titanium-doped α-Ga2O3 (R-3c), 3.12% Ga-site substitution, 1.3×10²¹ cm⁻³, periodic neutral doping, host r2SCAN lattice, site symmetry 1, without spin-orbit coupling
functional: DFT-r2SCAN
remark: not checked against measurements; another form is close in energy, and other methods may prefer it; dopant states pin the Fermi level, so the carrier count is an estimate
Ti contribution to the conduction band minimum: 0.4 %
spin splitting at the bottom of the conduction band (E_minority − E_majority): 0.006 eV